1. tetragonal (P42/nmc) ZrO2 with Ca on 3.12% of the cation sites and Nb on 6.25% of the cation sites, stress-free, one quasi-random Zr29Nb2CaO64 cell: PBEsol (remark: the same calculation in r2SCAN+rVV10 missed its lab check) mean static permittivity (at fixed strain) 46.0, lowest principal static permittivity (at fixed strain) 22.1, middle principal static permittivity (at fixed strain) 55.7, highest principal static permittivity (at fixed strain) 60.1
2. orthorhombic Pca2_1 HfO2 with La and Gd on 3.12% and 3.12% of the cation sites and compensating V_O on 1.56% of the O sites, stress-free, one quasi-random Hf30LaGdO63 cell: r2SCAN+rVV10 mean static permittivity (at fixed strain) 21.5, static permittivity along the long axis a (at fixed strain) 19.4, static permittivity along b (at fixed strain) 22.5, static permittivity along the polar axis c (at fixed strain) 22.6